Calculated properties

At the r2SCAN level, Ge<sub>2</sub>WO<sub>5</sub> (space group P1, no. 1) shows a formation enthalpy of -1.77 eV per atom.

According to r2SCAN, Fe<sub>2</sub>SBr<sub>2</sub> (space group Fmm2, no. 42) has a formation enthalpy of -0.63 eV per atom.